1. HfZr5N3 (hafnium zirconium nitride) (Cmmm), neutral Vac_Zr (site 4 of 4), 36-site supercell: GGA-PBEsol mean density of states in a window of roughly ±0.4 eV centred on EF 0.591 states/eV per atom
2. Ca-Sc-Ni-Al compound CaScNi2Al4 (Amm2), (010) surface, 10.0 Å thick layer: HISS (remark: doubtful: it includes the strain energy of another functional's geometry) E_surf 1.64 J/m^2
3. Sc2Cr2CSi2(010) slab (C2/m), 8.6 Å thick layer: PET-OMat-S (machine-learned potential) E_surf 2.11 J/m^2
4. Ti-Pd-In compound TiPdIn (P-62m): GGA-PBEsol K0 131 GPa
5. Co-Pt-Cu compound CoPt5Cu4 (P4/mmm), (101) surface, 10.8 Å thick layer: GGA-PBEsol (remark: doubtful: the cells may differ in a second way, such as a distortion that only some of them made, so their differences needn't come from the stated change) E_surf 2.21 J/m^2
6. Au6Ag5Cu (Immm), (001) surface, 18.2 Å film: r2SCAN meta-GGA E_surf 1.03 J/m^2
7. PtSbSe(11-20) slab (P3m1), 3.9 Å thick layer: r2SCAN+SOC WF 4.85 eV
8. MgIn7La4Pt2Li2 (P1): GGA-PBEsol formation energy -0.56 eV/atom
9. hexagonal Ge2Bi2Te5 (P-3m1), neutral Vac_Te (next to 3 Ge), 36-site supercell, all Δμ = 0 relative to the elemental phases: r2SCAN+rVV10 formation energy E_f 2.25 eV
10. Ru-Ir-Ni-Al compound RuIr2NiAl4 (P4mm), (110) surface, 6.3 Å thick layer: r2SCAN+rVV10 E_surf 2.48 J/m^2
11. Ni-Cu compound Ni5Cu (P4/mmm), (110) surface, 5.2 Å thick layer: r2SCAN meta-GGA (remark: doubtful) total magnetic moment per atom 0.65 μB/atom
12. In5Al2PAs6 (Imm2): r2SCAN meta-GGA length of lattice vector a 4.206 Å, unit cell dimension b 4.206 Å, c-axis length 41.76 Å